Calculated properties

We ran AM05 on the (100) surface of Ni2Cu5 [C2/m] (7.9 Å film) and found that its electron work function is 4.39 eV.

Measurements on Mn (α, I-43m) find a work function of 3.83 eV. We ran GGA-PBE on the (110) surface of Mn [Fm-3m] (12.4 Å film) (remark: doubtful) and found that its electron work function is 4.36 eV.

We ran HSE on the (111) face of PdTe2 [Pa-3] (7.6 Å slab) and found that its electron work function is 4.88 eV.

When the (100) face of NaAlGe [P4/nmm] (6.3 Å slab) is calculated with GGA-PBEsol, the electron work function is 3.71 eV.

We ran PW91 on Sb(Hf) in a sheet of HfSe2 (1 out of 12) and found that its electron work function is 5.65 eV.

We ran GGA-PBE on the (11-20) surface of HfZrCN [R3m] (6.5 Å film) and found that its electron work function is 3.30 eV.

When the (001) face of S-MgCuAl2 (3.5 Å slab) is calculated with r²SCAN, the electron work function is 4.15 eV.

When the (11-20) face of MoSi3C4 [P3m1] (7.8 Å slab) is calculated with GGA-PBE, the electron work function is 4.79 eV.

When the (010) face of AuCuIn8 [C222] (6.1 Å slab) is calculated with GGA-PBE, the electron work function is 4.03 eV.

Experiment gives NiSi (Pnma) a work function of 4.82 eV. We ran vdW-DF-C09 on the (001) face of MnP-type NiSi (13.7 Å slab) and found that its electron work function is 4.35 eV.

When the (100) face of Ru2NiAl3 [Cmmm] (4.1 Å slab) is calculated with GGA-PBEsol, the electron work function is 4.80 eV.

When the (11-20) surface of HfZrN2 [P-6m2] (7.9 Å film) is calculated with GGA-PBEsol, the electron work function is 3.90 eV.

We ran GGA-PBEsol on the (100) face of CoNi2Si6 [I4/mmm] (5.7 Å slab) and found that its electron work function is 5.04 eV.

When the (100) face of Ca2Pd2Ge [Fdd2] (7.4 Å slab) is calculated with GGA-PBEsol, the electron work function is 3.49 eV.

When a 2D sheet of ZrTiSnSe6 [Cm] (2-layer-thick film) is calculated with LDA, the electron work function is 5.78 eV.

Measurements on the (111) surface of Ni (Fm-3m) find a work function of 5.2 eV ((111) face). When the (111) face of fcc Ni (12.2 Å slab) is calculated with GGA-PBE, the electron work function is 5.03 eV.

We ran rev-vdW-DF2 on a sheet of HfZrSe2Te2 [Pm] (2 layers) (remark: doubtful) and found that its electron work function is 5.04 eV.

When the (101) face of Y2BiO2 [I4/mmm] (3.7 Å slab) is calculated with r²SCAN, the electron work function is 3.52 eV.

When the (110) face of Ta2TiC3 [I4/mmm] (8.8 Å slab) is calculated with GGA-PBEsol (remark: doubtful), the electron work function is 3.74 eV.

We ran GGA-PBE on the (001) surface of LuN [Fm-3m] (14.1 Å film) and found that its electron work function is 2.81 eV.

We ran GGA-PBEsol on the (110) face of YScN2 [P4/mmm] (11.7 Å slab) and found that its electron work function is 3.26 eV.

We ran GGA-PBE on the (110) surface of TaW3 [Fm-3m] (6.7 Å film) and found that its electron work function is 4.89 eV.

When the (11-20) face of B3N2P [P3m1] (4.1 Å slab) is calculated with GGA-PBEsol, the electron work function is 5.28 eV.

When the (010) face of FeB-type TiSi [Pnma] (7.3 Å slab) is calculated with GGA-PBE, the electron work function is 3.95 eV.